| crystal | symmetry | case | functional | remark | result |
|---|---|---|---|---|---|
| ordered MgSe0.5Te0.5(11-20) surface | R3m | 19.7 Å thick layer | DFT (PBEsol) | - | VBM depth below vacuum 5.73 eV |
| ZrSn2SSe5 | Cm | sheet, 1 layer thick | r²SCAN+D3(BJ) | - | ΔH_f -0.73 eV/atom |
| Fr3K2AgP2 | R-3m | - | DFT (r2SCAN) | doubtful | directionally averaged hole effective mass (harmonic mean) 1.192 m_e |
| TaRuCoZn(110) surface | F-43m | 8.5 Å thick layer | hybrid DFT (HSE06) | doubtful: it includes the strain energy of another functional's geometry | E_surf 2.88 J/m2 |
| MgZr2Mo(110) surface | P4/mmm | 4.8 Å thick layer | HSE12s | doubtful: it includes the strain energy of another functional's geometry | E_surf 1.68 J/m2 |
| K2SiAs2 | Ibam | neutral Ne interstitial, supercell size: 30 atoms, reference: pure elements | DFT (r2SCAN) | - | ΔE_f 0.46 eV |
| Mg2Sc3Cu | P4/mmm | Li-for-Mg substitution, substitution level 1/8 | hybrid DFT (HSE06) | - | D(E) averaged from about 0.4 eV below to about 0.4 eV above E_F 0.597 states/eV per atom |
| CaZn3Ga | I4mm | Sn-for-Ga substitution, substitution level 1/5 | hybrid DFT (HSE06) | doubtful: it includes the strain energy of another functional's geometry | substitutional energy -0.03 eV |